Calculations on BaSnZr2O6 [P4/mmm] with vdW-DF-cx (remark: doubtful: it includes the strain energy of another functional's geometry) yield a ΔHf of -3.1 eV per atom.
Calculations on trigonal Hg2Au2O5 [P-3m1] with PBE+D3 (remark: doubtful: it includes the strain energy of another functional's geometry) yield a ΔHf of 0.1 eV per atom.
With PBE+U, we obtain for Na3VGe2O7 [P63/mmc] a ΔHf of -2.1 eV per atom.
With WC, we obtain for orthorhombic TiMo2NbSi4 [Pmm2] (remark: doubtful: it includes the strain energy of another functional's geometry) a ΔHf of -0.4 eV per atom.
Calculations on monoclinic NbTa3O8 [Cm] with PBEsol yield a ΔHf of -2.6 eV per atom.
Calculations on trigonal InGa3Se4 [P3m1] with r2SCAN+D4 yield a ΔHf of -0.7 eV per atom.
Calculations on monoclinic GaAlSb2 [Cm] with PBEsol yield a ΔHf of -0.1 eV per atom.
Calculations on tetragonal MgGeO2 [P4mm] with LDA (remark: doubtful: it includes the strain energy of another functional's geometry) yield a ΔHf of -1.7 eV per atom.
With PBEsol, we obtain for rhombohedral ZrTaCSi [R3m] a ΔHf of -0.6 eV per atom.
With PBEsol, we obtain for hexagonal tantalum arsenide (TaAs) [P6_3/mmc] a ΔHf of -0.5 eV per atom.
Calculations on Ge5SiN8 [F-43m] with PBEsol (remark: doubtful: it includes the strain energy of another functional's geometry) yield a ΔHf of -0.3 eV per atom.
With r2SCAN, we obtain for BaReSbBi [I4/mmm] (remark: doubtful: it includes the strain energy of another functional's geometry) a ΔHf of -0.1 eV per atom.